LDA on r2SCAN+rVV10 geometries run on free-standing (110) slab of cubic (Fm-3m) ZrO2 with 8 cation layers, H2O adsorbed on both faces, 3 per 36 Å² on each (remark: not checked against measurements) finished: energy of the crystal that it was cut from relative to the bulk monoclinic (P21/c) phase = 94.9 meV per cation
r2SCAN on r2SCAN+rVV10 geometries run on a free-standing (011) film of 8 cation layers cut from polar orthorhombic (Pca21) HfO2, polar axis c, with 3 HF taken up on each face per 37 Å² cell (remark: not checked against measurements) finished: energy of the crystal that it was cut from relative to the bulk monoclinic (P21/c) phase = 61.7 meV per cation
r2SCAN+rVV10 run on T-phase (P42/nmc) Hf0.5Zr0.5O2 (112) film with 8 layers of metal ions and vacuum on both sides, indexed with a = 3.6 Å, b = 3.6 Å, c = 5.2 Å, alternating Hf/Zr layers, coverage of 4 H2O per 37 Å² surface cell on each side (remark: not checked against measurements) finished: energy of the crystal that it was cut from relative to the bulk monoclinic (P21/c) phase = 94.9 meV per cation